First-principles data

| crystal | case | theory | remark | deformation energy of the surface [eV] | deformation energy of the adsorbate [eV] | interaction energy of the deformed adsorbate and surface [eV] | nonlocal dispersion term of the adsorption energy [eV] | zero-point energy change on adsorption [eV] | highest harmonic wavenumber of the adsorbate [cm-1] |
|---|---|---|---|---|---|---|---|---|---|
| NH₂ on a-SiO₂ with 4.1 F per nm² | not dissociated, surface concentration 0.69E14 cm-2 | r²SCAN+rVV10 | one small patch, and a learned potential made the glass; the surface is metastable, as it has a lower form | 0.98 | 0.07 | -1.48 | -0.10 | 0.14 | 3576 |
| amorphous Al₂O₃ bearing 7.2 OH per nm², with adsorbed SiCl₄ | not dissociated, surface concentration 0.90E14 cm-2 | r²SCAN+rVV10 | one small patch, and a learned potential made the glass; the surface is metastable, as it has a lower form; a bond of the surface opens | 0.62 | 2.57 | -4.04 | -0.41 | 0.02 | 778 |